First-principles data

Compound  Symmetry  Case  Method  Remark  Result
Ir4PtAl5  #123  -  DFT (r2SCAN)  metallic, and in good metals electrons carry most of the heat  Pugh ratio (K/G) 2.22; longitudinal sound velocity vL 5.35 km/s; transverse wave speed cT 2.84 km/s; average elastic wave velocity vm 3.17 km/s; Debye temperature (ΘD) 395 K; minimal lattice thermal conductivity (k_min) 1.1 W/m·K
CsCdSbS3  #11  -  r2SCAN+rVV10  -  Cs 5p electron count per atom (filled states) 6.0; normalized first moment of the occupied Cs 5p projected density of states about the VBM -7.85 eV; Cd 4d electron count per atom (filled states) 10; normalized first moment of the occupied Cd 4d projected density of states about the VBM -7.59 eV; Sb 5s electron count per atom (filled states) 1.9; normalized first moment of the occupied Sb 5s projected density of states about the VBM -7.70 eV
Zn(BH4)2  #98  -  r2SCAN shifted to the HSE06 gap  -  real part of the refractive index at 589 nm with the electric field perpendicular to c 1.47; refractive index along the c axis at 589 nm 1.50
BaCaAu4Bi2  #166  -  r2SCAN+rVV10  -  E_f -0.52 eV atom⁻¹
RbNaPbF6  #149  -  hybrid DFT (HSE06)  -  calculated energy band gap 5.84 eV
La2ScSbO7  #74  -  r2SCAN + SOC  -  spin-orbit-induced spin splitting in the valence band 0.00 meV; spin-splitting parameter α of the valence band 0.00 eV Å; conduction-band spin splitting 0.00 meV; linear spin-splitting coefficient of the conduction band 0.00 eV Å
RbAgMgSe2  #67  -  r2SCAN+rVV10  -  elastic constant C11 45.3 GPa; elastic constant C12 9.9 GPa; elastic constant C13 16.3 GPa; elastic constant C22 43.4 GPa; elastic constant C23 17.1 GPa; elastic constant C33 35.2 GPa
LaAu2GeSi  #107  -  DFT (r2SCAN)  -  N(EF) with SOC 0.28 per eV per atom
La2Ir4GeP3  #115  -  DFT (r2SCAN)  -  E_f -1.03 eV atom⁻¹
C5H11CoNO7S  #4  -  r2SCAN+rVV10  -  ΔE_hull 138 meV per atom; atomisation energy per atom 4.46 eV atom⁻¹; crystallographic density Dx 2.06 g/cm3
Mn6Zn2CN  P4/mmm  -  DFT (r2SCAN)  -  bare plasma frequency ωpl 3.11 eV; Fermi velocity vF (rms) 3.58 ×10⁵ m/s; ρλ 20.0 ×10⁻¹⁶ Ω m²; ωp,min 2.62 eV; max. plasma freq. 3.33 eV; ρλ product along the best axis 17.5 ×10⁻¹⁶ Ω m²
KScP2S6  #43  -  r2SCAN+rVV10 shifted to the HSE06 gap  -  zero-frequency electronic refractive index 2.11; ion-clamped dielectric constant 4.43; RI at 589 nm 2.20; optical birefringence (λ → ∞) 0.144; refractive-index anisotropy at 589 nm 0.171; Abbe coefficient 15
silver subfluoride (Ag2F)  #164  -  DFT (r2SCAN)  metallic, and in good metals electrons carry most of the heat  electronic thermal conductivity κe at 300 K estimated using the Wiedemann-Franz law 48 W/m·K; Pugh ratio (K/G) 4.39; longitudinal sound velocity vL 3.78 km/s; transverse wave speed cT 1.58 km/s; average elastic wave velocity vm 1.79 km/s; Debye temperature (ΘD) 217 K; minimal lattice thermal conductivity (k_min) 0.64 W/m·K
Na2UF6  P321  -  r2SCAN+U shifted to the HSE06 gap  -  zero-frequency electronic refractive index 1.53; ion-clamped dielectric constant 2.35; RI at 589 nm 1.54; optical birefringence (λ → ∞) 0.012; refractive-index anisotropy at 589 nm 0.014; Abbe coefficient 66
CaPd2As2  P4/mmm  -  DFT (r2SCAN)  -  electric field gradient (EFG) Vzz at calcium nuclei -0.75 ×10²¹ V/m²; quadrupole asymmetry parameter for calcium 0.00; size of the Ca NMR quadrupolar coupling CQ 0.744 MHz; maximum calcium nuclear quadrupole resonance (NQR) frequency 0.159 MHz; electric field gradient (EFG) Vzz at arsenic nuclei 15.9 ×10²¹ V/m²; quadrupole asymmetry parameter for arsenic 0.00
La4Mg3  #139  -  DFT (r2SCAN)  -  450 nm reflectance 68 %; 550 nm reflectance 69 %; 633 nm reflectance 70 %; 650 nm reflectance 69 %
InTa2S6  #164  -  DFT (r2SCAN)  -  ρλ along the worst axis 95.1 ×10⁻¹⁶ Ω m²
RaHCl3  #14  -  r2SCAN+rVV10  -  atomic volume 27.2 Å³ per atom
Ta2Ga3Al3  #115  -  DFT (r2SCAN)  -  closest Al–Al contact distance 2.69 Å; first-neighbor distance r(Ga–Al) 2.69 Å; first-neighbor distance r(Ta–Ga) 2.69 Å
AgCuIn2Sn2S8  Imm2  -  DFT (r2SCAN)  -  elastic constant C11 125 GPa; elastic constant C12 39.1 GPa; elastic constant C13 62.9 GPa; elastic constant C22 113 GPa; elastic constant C23 62.2 GPa; elastic constant C33 96.0 GPa
Hf2MoCr3  #166  -  DFT (r2SCAN)  -  bare plasma frequency ωpl 2.35 eV; Fermi velocity vF (rms) 2.41 ×10⁵ m/s; ρλ 23.8 ×10⁻¹⁶ Ω m²; ωp,min 2.15 eV; max. plasma freq. 2.69 eV; ρλ product along the best axis 20.3 ×10⁻¹⁶ Ω m²
TiNiAl2  #123  -  DFT (r2SCAN)  -  elastic constant C11 223 GPa; elastic constant C12 94.7 GPa; elastic constant C13 115 GPa; elastic constant C33 197 GPa; elastic constant C44 131 GPa; elastic constant C66 95.3 GPa
Sr2Cu2Sn3  #63  119Sn Mössbauer spectrum  DFT (r2SCAN)  -  mean IS (vs. CaSnO3 or SnO2) 1.96 mm/s
C3H16Cd2N2O14S3  #2  -  r2SCAN+rVV10 shifted to the HSE06 gap  -  E_onset (direct absorption, α = 1/μm) 7.03 eV; calculated absorption onset energy minus bandgap 0.80 eV; E_onset (direct absorption, α = 10/μm) 7.97 eV; α_dir(589 nm) 0.00 per μm; ideal solar conversion efficiency of a 0.5 micron thick PV cell without phonon-assisted absorption 0.0 %